First-principles data

Within r²SCAN+rVV10, an unsupported 6-cation-layer (100) slab cleaved from ferroelectric o-HfO<sub>2</sub> (Pca21) (polar axis c, 1×2 cell, bare, doped with 1 N for O and 1 F for O per 51 Å² cell, dopants in the outermost cation layer) (remark: not checked against measurements) is found to have a ⟨N<sub>cat</sub>⟩ of N of 4, an average length of the bonds formed by nitrogen of 2.150 angstrom, a ⟨q<sub>Bader</sub>⟩ of N of -1.68 e, a ⟨N<sub>cat</sub>⟩ of F of 2, an average length of the bonds formed by fluorine of 2.200 angstrom and a ⟨q<sub>Bader</sub>⟩ of F of -0.79 e.